Simulation summary

When Fe2Co2Ni (R3m) is calculated with EAM (force field), the average volume per atom is 11.2 Å³ per atom.